| crystal | symmetry | system | functional | remark | ΔE_f [eV] |
|---|---|---|---|---|---|
| Si₅C₂Sn₃ | Cm, monoclinic | neutral Sn-on-Si antisite (next to 3 Si and 1 Sn), 30-atom cell, from the pure elements | DFT-PBEsol | - | 0.3 |
| Y₂Co₄Si₃P | P4mm, tetragonal | neutral interstitial H atom, 40-atom cell, from the pure elements | DFT-r2SCAN | doubtful | 0.2 |
| Hf3ZrS7Se | Pm | neutral S vacancy (site 1 of 7), 24-atom cell, from the pure elements | vdW-DF-C09 | doubtful: it includes the strain energy of another functional's geometry | 4.7 |
| HfSeTe | P1, triclinic | neutral Hf monovacancy (site 1 of 5), 30-atom cell, from the pure elements | mBEEF | doubtful: it includes the strain energy of another functional's geometry | 4.6 |
| Mg₂CdZn₂Se₅ | I4̄m2, tetragonal | neutral Cd-on-Zn antisite, 30-atom cell, from the pure elements | DFT (LDA) | doubtful: it includes the strain energy of another functional's geometry | 0.1 |
| Zr₂N₂Te | P3̄m1, trigonal | neutral N monovacancy, 30-atom cell, from the pure elements | PET-MAD-S 1.6 (machine-learned potential) | - | 3.5 |
| SnSi₅ | P1, triclinic | neutral Si monovacancy (site 6 of 10), 36-atom cell, Sn-rich | DFT-HSE06 | doubtful: it includes the strain energy of another functional's geometry | 2.5 |
| Ca4Ir | Pm-3m | neutral Ca vacancy (12-fold site), 40-atom cell, Ca-rich | DFT-r2SCAN | doubtful | 0.4 |